Calculated properties

Within GGA-PBEsol, Pr2MgSn4 (Pnma) (remark: 4f moments left out) is found to have a magnetic moment per atom of 0.00 μ_B/atom. BaBe2Si2O7 (Pmn21) was studied in r²SCAN, where its magnetic moment per atom equals 0.00 μ_B/atom. Within r²SCAN, NaAl4W3Re4O27 (Pmc21) is found to have a magnetic moment per atom of 0.00 μ_B/atom. cubic InAuZr (No. 216) was studied in HSEsol, where its magnetic moment per atom equals 0.00 μ_B/atom. monoclinic Al6As4O15 (No. 15) was studied in r²SCAN, where its magnetic moment per atom equals 0.00 μ_B/atom. Within r²SCAN, monoclinic V2Ti4Bi3K3O18 (No. 6) is found to have a magnetic moment per atom of 0.00 μ_B/atom. Within r2SCAN+rVV10, tetragonal Pt2Ba4Si (No. 122) is found to have a magnetic moment per atom of 0.00 μ_B/atom. triclinic Al3ZnSiN5 (No. 1) was studied in r²SCAN, where its magnetic moment per atom equals 0.00 μ_B/atom. Within r2SCAN+U, monoclinic magnesium molybdate (No. 11) is found to have a magnetic moment per atom of 0.00 μ_B/atom. MnFe (Pm-3m) was studied in r²SCAN, where its magnetic moment per atom equals 0.00 μ_B/atom. Within r²SCAN, anatase-type zirconia (No. 141) is found to have a magnetic moment per atom of 0.00 μ_B/atom. tetragonal Tl4GeSe4 (No. 114) was studied in HSE, where its magnetic moment per atom equals 0.00 μ_B/atom. Bi2Ti2O7 (P32) was studied in r2SCANh, where its magnetic moment per atom equals 0.00 μ_B/atom. monoclinic CuAgSiTe3 (No. 9) was studied in r²SCAN, where its magnetic moment per atom equals 0.00 μ_B/atom. Within r²SCAN, hexagonal Au6ThRa2 (No. 191) is found to have a magnetic moment per atom of 0.00 μ_B/atom. tetragonal Nb3HfC3N (No. 123) was studied in r²SCAN, where its magnetic moment per atom equals 0.00 μ_B/atom.